tetragonal Ag₂MgSn (space group P4/mmm), tin-site aluminum (Al_{Sn}), substituted fraction x = 1/8 by TM → density of states within about 0.4 eV of the Fermi level 0.299 states/eV per atom
orthorhombic Cu₂Fe₂La₃Si₄ (space group Immm) by r2SCAN meta-GGA → density of states within about 0.4 eV of the Fermi level 0.635 states/eV per atom
rutile IrO₂ by HSE06 hybrid DFT → density of states within about 0.4 eV of the Fermi level 0.377 states/eV per atom
cubic CuMgNiSc (space group F4̄3m), scandium-site cadmium (Cd_{Sc}), substituted fraction x = 1/8 by DFT (PBEsol) → density of states within about 0.4 eV of the Fermi level 0.603 states/eV per atom
orthorhombic HfNb₂O₈Ti (space group Pmm2) by HSE06 hybrid DFT → density of states within about 0.4 eV of the Fermi level 0.137 states/eV per atom
BaSr3Zn2 (space group P4mm), Zr substituting for Sr (13-fold site), 1 in 12 by HSE06 hybrid DFT → density of states within about 0.4 eV of the Fermi level 0.714 states/eV per atom
orthorhombic Nb₁₅Ta (space group Cmmm), neutral niobium vacancy (V_{Nb}) (site 3 of 7), supercell size: 32 atoms by HSE06 hybrid DFT → density of states within about 0.4 eV of the Fermi level 1.139 states/eV per atom
tetragonal Ge₂Hf₂Ru (space group P4/mbm), neutral hafnium on the ruthenium site (Hf_{Ru}), supercell size: 30 atoms by HSE06 hybrid DFT → density of states within about 0.4 eV of the Fermi level 0.332 states/eV per atom
monoclinic BaSn₂Zn (space group C2/c), zinc-site silver (Ag_{Zn}), substituted fraction x = 1/8 by r2SCAN+D3(BJ) → density of states within about 0.4 eV of the Fermi level 0.286 states/eV per atom
Ta2Nb2MoP5 (space group P-6m2), Pb substituting for Ta, 1 in 6 by HSE06 hybrid DFT → density of states within about 0.4 eV of the Fermi level 0.273 states/eV per atom
trigonal Mo₂S₈SnV (space group P3m1) by DFT-LDA → density of states within about 0.4 eV of the Fermi level 0.249 states/eV per atom, spin polarisation near the Fermi level -8.51 %, largest spin moment on one atom 0.506 μB
MoSi2-type Au2Al (space group I4/mmm), Hg substituting for Al, 1 in 9 by HSE12 → density of states within about 0.4 eV of the Fermi level 0.208 states/eV per atom
hexagonal Co₃Si₂Zr (space group P6/mmm), neutral cobalt on the zirconium site (Co_{Zr}), supercell size: 36 atoms by r2SCAN meta-GGA → density of states within about 0.4 eV of the Fermi level 0.592 states/eV per atom, spin polarisation near the Fermi level -10.15 %, net spin moment of the cell 2.215 μB, largest spin moment on one atom 1.904 μB
orthorhombic Ga₁₁GeHf₁₂Ta₈ (space group Amm2) by HSE06 hybrid DFT → density of states within about 0.4 eV of the Fermi level 0.320 states/eV per atom
tetragonal C₄CoRuSc₂ (space group P4̄m2) by optB88-vdW → density of states within about 0.4 eV of the Fermi level 0.512 states/eV per atom
triclinic In₅Sb₂ScTe₄ (space group P1) by DFT (PBEsol) → density of states within about 0.4 eV of the Fermi level 0.412 states/eV per atom, energy of mixing from Sc3SbTe2 and In3SbTe2 in the C2/c structure 30.84 meV/atom
Ta2ReS5Se (space group Cm) by r2SCAN+D3(BJ) → density of states within about 0.4 eV of the Fermi level 0.384 states/eV per atom
tetragonal In₃Pt₁₂Ta (space group P4/mmm), indium-site germanium (Ge_{In}) (site 1 of 2), substituted fraction x = 1/6 by DFT (PBEsol) → density of states within about 0.4 eV of the Fermi level 0.441 states/eV per atom
tetragonal Ca₂Pt₄SnZn₃ (space group P4̄m2) by r2SCAN meta-GGA → density of states within about 0.4 eV of the Fermi level 0.348 states/eV per atom
hexagonal CoTa (space group P6₃/mmc) by DFT (PBEsol) → density of states within about 0.4 eV of the Fermi level 1.155 states/eV per atom
hexagonal AsCrPd (space group P6̄2m) by OFR2 → density of states within about 0.4 eV of the Fermi level 0.325 states/eV per atom, spin polarisation near the Fermi level 5.54 %, largest spin moment on one atom 3.068 μB
tetragonal Au₂CuPd₅ (space group I4/mmm), gold-site platinum (Pt_{Au}), dopant: Pt, 25% by rev-vdW-DF2 (remark: doubtful: the k-mesh, or the interpolation on it, may be too coarse) → density of states within about 0.4 eV of the Fermi level 1.115 states/eV per atom
hexagonal CoSn₂Zr₆ (space group P6̄2m), neutral zirconium on the tin site (Zr_{Sn}), supercell size: 27 atoms by optB86b-vdW → density of states within about 0.4 eV of the Fermi level 1.058 states/eV per atom
A15 AlNb₃, aluminum-site chromium (Cr_{Al}), substituted fraction x = 1/16 by vdW-DF3-opt1 → density of states within about 0.4 eV of the Fermi level 1.203 states/eV per atom
Mo2CoNiSi2 (space group R3m) by r2SCAN meta-GGA → density of states within about 0.4 eV of the Fermi level 0.992 states/eV per atom
tetragonal Ag₄Au₅ (space group I4/mmm) by r2SCAN+D3(BJ) → density of states within about 0.4 eV of the Fermi level 0.267 states/eV per atom
orthorhombic As₂PY₃ (space group Immm) by r2SCAN-L → density of states within about 0.4 eV of the Fermi level 0.093 states/eV per atom
tetragonal Ga₂Ni₉Zn (space group P4/mmm), neutral gallium on the nickel site (Ga_{Ni}) (site 3 of 4), supercell size: 48 atoms by r2SCAN meta-GGA → density of states within about 0.4 eV of the Fermi level 0.707 states/eV per atom, spin polarisation near the Fermi level -48.41 %, net spin moment of the cell 11.36 μB, largest spin moment on one atom 0.530 μB
monoclinic Al₅Cu₄Ru (space group Cm) by r2SCAN meta-GGA → density of states within about 0.4 eV of the Fermi level 0.306 states/eV per atom
rhombohedral AuBa₂Ir (space group R3m) by DFT-LDA → density of states within about 0.4 eV of the Fermi level 0.705 states/eV per atom
tetragonal Ag₃Al₄Ba₂Zn (space group P4̄m2) by HSE03 → density of states within about 0.4 eV of the Fermi level 0.557 states/eV per atom
orthorhombic AlB₄Cr₂V (space group Pmmm), vanadium-site tungsten (W_{V}), substituted fraction x = 1/4 by optB86b-vdW → density of states within about 0.4 eV of the Fermi level 0.390 states/eV per atom